Formula  Symmetry  Case  Theory  Remark  Result
Sr2Au6ZnSi  R-3m  -  r²SCAN  -  wavelength of the dip in R(λ) 490 nm; reflectance at the dip 50 %
CaPd4Ag2  I4/mmm  -  r²SCAN  -  wavelength of the dip in R(λ) 460 nm; reflectance at the dip 44 %
double perovskite LiLa2IrO6  -  -  r²SCAN shifted to the HSE06 gap  -  index of refraction at 61° to the a-axis for a wavelength of 589 nm 2.25; refractive index n for 589 nm light polarised at 27° to the c axis 2.12; n_b(589 nm) 2.81
Co2(PO4)(OH)  Pnnm  -  r²SCAN+U shifted to the HSE06 gap  -  index of refraction for a-polarized light (589 nm) 1.70; n_b(589 nm) 1.72; c-axis refractive index at 589 nm 1.72
Mn(SO4)(OH)·2H2O  P21/c, no. 14  -  r²SCAN+U+rVV10  -  shear modulus of elasticity 28.1 GPa; E 71.0 GPa; Poisson ratio (ν) 0.26; ρ 2.68 g/cc; bulk modulus (K) 47.2 GPa; universal anisotropic index 0.65
Rb2MnI2Cl4  I4/mmm, no. 139  -  r²SCAN+U+rVV10 shifted to the HSE06 gap  -  refractive index for 589 nm light polarised normal to the c axis 2.16; c-axis refractive index at 589 nm 3.18
MgAu7  I4/mmm  -  r²SCAN  -  ω_p 7.15 eV; rms electron group velocity at E_F 11.3 ×10⁵ m/s; ρ_0 × λ 11.5 ×10⁻¹⁶ Ω m²; plasma frequency along the direction where it is lowest 6.69 eV; ω_p,max 7.36 eV; figure of merit ρλ along the optimal transport axis 11.0 ×10⁻¹⁶ Ω m²
Li2PdBr5  Cmcm  -  r²SCAN+rVV10  -  E_f -1.01 eV per atom
CeZn2Ga2  I4/mmm, no. 139  -  r²SCAN  -  average interband ε₂ between 800 and 2500 nm 35
TaPt  P4/mmm, no. 123  -  r²SCAN  -  V/N 16.1 Å3/atom
VWIrPt  Pmmm, no. 47  -  r²SCAN  metallic, and in good metals electrons carry most of the heat  Wiedemann–Franz electronic thermal conductivity at 300 K 64 W/(m·K); B/G ratio 1.77; longitudinal elastic wave velocity (v_l) 5.54 km s⁻¹; transverse speed of sound 3.14 km s⁻¹; average sound speed v_avg 3.50 km s⁻¹; θ_D 428 K; amorphous limit of the lattice thermal conductivity 1.1 W/(m·K)
C4H2KN3O  P21/c, no. 14  -  r²SCAN+rVV10 shifted to the HSE06 gap  -  threshold energy for direct absorption of 1 per micrometer 5.13 eV; theoretical absorption onset relative to the band gap 0.05 eV; threshold energy for direct absorption of 10 per micrometer 5.46 eV; α at 589 nm (direct transitions only) 0.00 per μm; ideal solar conversion efficiency of a 0.5 micron thick PV cell without phonon-assisted absorption 0.0 %
MoMnP  P-62m  -  r²SCAN  -  E_f -0.49 eV per atom
cobaltite (CoAsS)  -  -  r²SCAN shifted to the HSE06 gap  -  index of refraction for a-polarized light (589 nm) 5.01; n_b(589 nm) 5.05; c-axis refractive index at 589 nm 4.97
Rb3LiCu2Br8  P-3m1, no. 164  -  r²SCAN+rVV10  -  Cu–Br nearest-neighbor distance 2.31 angstrom; Li–Br nearest-neighbor distance 2.68 angstrom; Rb–Br nearest-neighbor distance 3.28 angstrom
Cu2MnCl4  Cmmm  -  r²SCAN+U  -  electron effective mass for density of states calculations 0.35 m₀; conduction-band effective DOS at 300 K 5.2e+18 cm^-3; separation between the lowest conduction band and the next one of the same spin 0.32 eV; effective mass (holes) 2.9 m₀; hole DOS mass m_dh 8.4 m₀; effective valence band density of states (300 K) 6.2e+20 cm^-3
CuTi2Se4  C2/m  -  r²SCAN  -  Ti–Se nearest-neighbor distance 2.55 angstrom; Cu–Se nearest-neighbor distance 2.57 angstrom
Sr3SiO  Imma  -  r²SCAN+rVV10  -  m_e* along b 0.18 m₀; electron m* (∥ a) 0.20 m₀; electron m* (∥ c) 0.21 m₀
TiZn6Al  Cmmm, no. 65  -  r²SCAN  -  average QTAIM charge of Ti 1.20 e; average QTAIM charge of Zn -0.37 e; average QTAIM charge of Al 1.03 e
La2YHfN4  P2/m  -  r²SCAN  -  Hf–N nearest-neighbor distance 2.29 angstrom; Y–N nearest-neighbor distance 2.43 angstrom; La–N nearest-neighbor distance 2.56 angstrom
Ni2InS3  P-3m1, no. 164  -  r²SCAN  -  ω_p 1.62 eV; rms electron group velocity at E_F 2.79 ×10⁵ m/s; ρ_0 × λ 57.0 ×10⁻¹⁶ Ω m²; plasma frequency along the direction where it is lowest 1.56 eV; ω_p,max 1.72 eV; figure of merit ρλ along the optimal transport axis 55.5 ×10⁻¹⁶ Ω m²
Cs4U2V2O13  Pmmn  -  HSE  -  theoretical VBM–CBM gap 3.96 eV
Ba2MgPtO6  Fm-3m, no. 225  -  r²SCAN  -  number of electrons in occupied 5p states per Ba atom 5.9; Ba 5p-band center vs. E_F (occupied states) -10.66 eV; number of electrons in occupied 5d states per Pt atom 7.1; Pt 5d-band center vs. E_F (occupied states) -5.31 eV; number of electrons in occupied 2p states per O atom 5.1; O 2p-band center vs. E_F (occupied states) -2.50 eV
Sr2RhAu  P21/m, no. 11  -  r²SCAN  -  worst-axis ρ_0λ 108 ×10⁻¹⁶ Ω m²
AmV(PO4)2  C2/m  -  HSE  -  largest unsigned sphere-projected magnetic moment among americium sites 5.54 Bohr magnetons; largest unsigned sphere-projected magnetic moment among vanadium sites 1.51 Bohr magnetons
TlCrF4  C2/c, no. 15  -  r²SCAN+U  -  bulk modulus 45 GPa
SrAu3Sb2  P-1, no. 2  Sb-121 Moessbauer spectrometry  r²SCAN+rVV10  -  average isomer shift relative to InSb 0.07 mm/s
ordered Sr0.8Ca0.2Au  P4/mmm, no. 123  -  r²SCAN  -  ω_p 5.62 eV; rms electron group velocity at E_F 6.93 ×10⁵ m/s; ρ_0 × λ 11.8 ×10⁻¹⁶ Ω m²; plasma frequency along the direction where it is lowest 5.59 eV; ω_p,max 5.63 eV; figure of merit ρλ along the optimal transport axis 11.4 ×10⁻¹⁶ Ω m²
Ce(HPO3)2  P-3m1, no. 164  -  HSE  -  theoretical VBM–CBM gap 3.24 eV
V2Co3B2  Cmmm, no. 65  -  r²SCAN  -  CIE L* 81; a* value -1; b* value 0.00; chroma in the CIE L*a*b* colour space 1
C6H7Br2N  P21/c  -  r²SCAN+rVV10  -  hole effective mass at 20 degrees from the crystallographic a direction 8.5 m₀; m*_h,b 18 m₀; hole mass 20° off the ab-plane normal 34 m₀
ErNi3Al9  R32, no. 155  -  r²SCAN  -  Ni–Al nearest-neighbor distance 2.31 angstrom; Er–Al nearest-neighbor distance 2.96 angstrom